Simulation summary

The (100) surface of Ge3C [P-4m2] (9.1 Å film) was studied in PBEsol, where its mean distance to the nearest neighbour equals 2.142 Å, its distance between the film's outermost nuclei equals 8.640 Å and its shortest distance between two atoms equals 1.925 Å.

S_{B} in Ni₂LuB₂C [I4/mmm] (1 in 10) was studied in PBEsol, where its density of states within about 0.4 eV of the Fermi level equals 0.409 states/eV per atom.

Within PET-OMat-S (machine-learned potential), Y2AlGa3N6 [P1] is found to have a bulk modulus of 149 GPa.

Within r2SCAN+rVV10, neutral V_{W} (next to 6 S) in WSTe [P6̄m2] (36-atom cell, from the pure elements) is found to have a formation energy of 5.08 eV.

A freestanding sheet of Mo₂W₂Se₃STe₄ was studied in PET-OMat-S (machine-learned potential), where its formation energy equals -0.39 eV/atom.

Neutral Ag_{Cu} in AlCuAg [P3m1] (27-atom cell, from the pure elements) was studied in LDA (remark: doubtful: it includes the strain energy of another functional's geometry), where its formation energy equals -0.13 eV.

TiSiN₂O [Cc] was studied in PBEsol (remark: doubtful), where its mean electron effective mass equals 4.54 m_e.

When HfO2 (phase not stated) is measured, the smallest direct gap is 5.9 eV. ferroelectric orthorhombic HfO₂ was studied in HSE06@PBE, where its calculated smallest direct gap equals 6.562 eV.